DFT-PBEsol predicts that SrY$_{4}$In$_{5}$ (P4/mmm, #123) has an incompressibility of 54 GPa. PET-OMat-S (machine-learned potential) gives V$_{3}$C$_{2}$ (Cmcm, #63) an incompressibility of 270 GPa. PET-OMat-S (machine-learned potential) predicts that BaHfAs$_{2}$ (R$\bar{3}$m, #166) has an incompressibility of 65 GPa. EAM (force field) predicts that FeNi$_{2}$ (I4$_{1}$/amd, #141) has an incompressibility of 291 GPa. PET-OMat-S (machine-learned potential) predicts that CoAg (P$\bar{3}$m1, #164) has an incompressibility of 124 GPa. PET-OMAD-S+D3(BJ) (machine-learned potential) predicts that TiSn$_{4}$S$_{8}$Se$_{2}$ (C2/m, #12) has an incompressibility of 45 GPa. PET-MAD-S 1.6 (machine-learned potential) gives Y3CuAg2Al3 (P-62m) an incompressibility of 76 GPa. DFT-PBEsol gives FeGe$_{3}$ (P$\bar{1}$, #2) an incompressibility of 112 GPa.